DFT results

We ran r2SCAN+U on Mn3Ta6O11 (P-3m1) and found that its net spin moment is 0.00 μ_B/atom.